Simulation summary

According to one-shot HSE06 on r2SCAN+rVV10 orbitals and geometries, a freestanding ZrO$_{2}$ membrane with (100) faces and 6 cation layers, derived from the polar oIII polymorph (Pca2_1) (polar axis c, bare) (remark: not checked against measurements; the k-mesh can miss a band edge) has a VBM depth below the mean vacuum level of the two faces of 8.34 eV, an EA (average of both surfaces) of 3.12 eV and a calculated bandgap (counting any surface states) of 5.22 eV.
At the r2SCAN+rVV10 level, a free-standing (-111) film of 5 cation layers cut from monoclinic (P21/c) Hf0.5Zr0.5O2 (Hf and Zr in alternate planes, with 4 × (O replaced by NH) on each face per 44 Å² cell) (remark: the same calculation in HSE06 missed its lab check; sensitive to the arrangement of H; the k-mesh can miss a band edge) shows a depth of the bulk valence band maximum below the higher of the two surface vacuum levels of 5.41 eV and a bulk-based ionization potential (IP) of the surface with lower E$_{vac}$ of 4.98 eV.